First-principles data

SiO2 on Si3N4, model's 10 Si atoms bonded to three N and one O in the amorphous Si3N4 in a stack
functional: PBEsol on HSE06 geometries
remark: atoms' shifts narrowly missed their lab check; one small model of the interface; the frozen core made Si's shifts 12% too large in test molecules
site-averaged Si 2p XPS binding energy shift from the mean peak position inside the amorphous Si3N4 (initial-state approximation): 0.12 eV
lowest initial-state contribution to the silicon 2p chemical shift from the mean peak position inside the amorphous Si3N4: -0.35 eV
highest initial-state Si 2p binding energy shift with respect to the average inside the a-Si3N4: 0.49 eV

Al0.67Sc0.33N (wurtzite), La content 16.7% of cation sites, (0001) film, +3% epitaxial strain, one Al24Sc16La8N48 SQS supercell
functional: PBEsol
remark: not checked against measurements
a lattice parameter: 3.522 Å
lattice parameter c: 4.928 Å

gaseous TiF4(SMe2), name: (dimethyl sulfide)tetrafluorotitanium
functional: ωB97X-D3(BJ)
zero-point energy: 2.390 eV

fully strained (unrelaxed in-plane) epitaxial Co layer on Rh(100)
functional: r2SCAN+rVV10
remark: this method missed its lab check on wetting; the reference is hcp Co, though this method puts fcc lower
ΔEf (ML 1) per atom vs. unstrained bulk metal, negative for wetting: -0.09 eV
formation energy per atom of monolayer 2 relative to the unstrained bulk metal: 0.09 eV
formation energy per atom of monolayer 3 relative to the unstrained bulk metal: -0.02 eV
γ(1 ML/substrate) − γ(bare substrate), with μ_metal = E_bulk: -0.20 J m⁻²

POF3 adsorbed on the Ru(0001) surface
functional: optB88-vdW//rev-vdW-DF2
remark: the same calculation in rev-vdW-DF2 missed its lab check; some starts fell apart, so it may be short-lived
adsorption energy, with more negative values meaning stronger binding: -0.96 eV
formation energy relative to H2O(g), PH3(g), HF(g) and H2(g): -2.87 eV

Si0.5Ge0.5(100)-2×1 surface with one chlorine atom bonded to each end of every dimer, reaction Cl* + SiH4 → H* + SiH3Cl, supercell area 1.22 nm², p_gas = 10 Pa
functional: transition-state theory on optB88-vdW//r2SCAN+rVV10
remark: r2SCAN+rVV10 missed its lab check on sticking probabilities; one random arrangement of the alloy
Arrhenius Ea of the reaction from the adsorbed state at 250 °C: 1.21 eV
log10 of the forward rate constant from the adsorbed state (s⁻¹) at 250 °C: -1.1
log10 kr (reverse reaction, kr in s⁻¹) at 250 °C: 1.2
log10 of the reactive sticking coefficient at 250 °C: -13.4

zinc(II) oxide, Zn-site Ni, lowest-energy structure taken separately for each charge
functional: DD-r2SCAN
remark: not checked against measurements
relaxation volume at charge +1, Fermi level at the top of the valence band: 0.3 Å^3
relaxation volume ΔV_rel of the +1 charge state, Fermi energy at the conduction band edge: 2.8 Å^3
sensitivity of the defect formation energy to biaxial tensile strain in the (001) plane, charge state +1, electron chemical potential at the VBM: -16 meV/%
strain sensitivity of the charged-state formation energy at the VBM, q = +1, uniaxial tensile stress along [100], signed per unit tensile strain: -4 meV/%

H⁻ formation from gaseous MnH(CO) by electron-induced ion-pair dissociation, leaving Mn(CO)⁺
functional: PBE0-D3(BJ)//ωB97X-D3(BJ)
remark: not checked against measurements
thermochemical reaction threshold ΔE(0 K): 8.63 eV

vapor-phase ligand metathesis of InF3 with AlH(CH3)2 giving InHF2 and Al(CH3)2F
functional: ωB97X-D3(BJ)
change in entropy from reactants to products at 298 K and 1 bar: 6.2 J/(mol K)
zero-point energy correction to the reaction enthalpy: 1.6 kJ mol⁻¹

H_i near the interfaces of the HfO2/SiO2/Si(001) stack, 0.7 Å into Si from interface 1, upper Si(001)/SiO2 interface, 2 Si bonds at q = +1, 1 Si bonds at q = -1
functional: HSE06
remark: one site in one model; a metastable level; this method missed its lab check
Fermi energy relative to the Si VBM at which charge states 0 and -1 are equally stable: 0.91 eV
CTL (0/-1) depth below the Si CBM: 0.21 eV
thermodynamic transition level ε(0/-1) relative to the valence band maximum of amorphous SiO2: 4.87 eV
(0/-1) charge transition level below the CBM of amorphous SiO2: 2.60 eV
thermodynamic transition level ε(0/-1) relative to the valence band maximum of amorphous HfO2: 4.11 eV
(0/-1) charge transition level below the CBM of amorphous HfO2: 1.44 eV

L12 scandium trialuminide
functional: r2SCAN + SOC
remark: not checked against measurements
AFS (sum of spin-up and spin-down): 23.2 Å⁻²
Fermi velocity averaged over the Fermi surface: 9.47 ×10⁵ m/s
density of states at the Fermi level: 0.291 states/(eV atom)

a parallel bilayer of PtS2 on HfS2 with its upper layer shifted 5/6 of the cell's long diagonal from AbC CaB stacking, sites lettered from the bottom, anions in capitals, strained to a common lattice, AbC AbC is at 1/3
functional: r2SCAN+rVV10
remark: not checked against measurements
energy difference ΔE from the AbC AbC configuration: 58.88 meV per unit cell
distance from the top atomic plane of the lower layer to the bottom atomic plane of the upper layer: 3.384 Å
potential step (top vacuum minus bottom vacuum): 31.1 mV

F on O's site in amorphous In-Ga-Zn oxide (In:Ga:Zn = 1:4:1), at an O site originally bonded to Ga at 1.81 Å, Ga at 1.87 Å, Zn at 1.94 Å, Fermi level at the conduction band minimum, against ½F2 and ½O2
functional: HSE06 (relaxed in HSE06)
remark: a learned potential made the glass; not checked against measurements; one site in one model
E_form, charge state +1: -0.09 eV
E_form, charge state -1: 0.89 eV

wurtzite Al0.83Sc0.17N with Gd on 12.5% of the cation sites, stress-free, one quasi-random Al34Sc8Gd6N48 cell, lowest unconstrained path found for polarization reversal in 48 formula units
functional: r2SCAN+rVV10
remark: not checked against measurements
polarisation switching barrier: 43.2 meV per formula unit

H atom transfer from adsorbed CH3CO to the Si-terminated CoSi2(111) surface, leaving CH2CO*
functional: r2SCAN+rVV10//rev-vdW-DF2
remark: the same calculation in rev-vdW-DF2 missed its lab check
transition-state energy relative to the adsorbed reactant: 1.38 eV

gas-phase dissociative ionization e⁻ + GeMe3(StBu) → GeMe2(StBu)⁺ + CH3 + 2 e⁻
functional: B2GP-PLYP-D3(BJ)//ωB97X-D3(BJ)
remark: not checked against measurements
thermochemical reaction threshold ΔE(0 K): 9.19 eV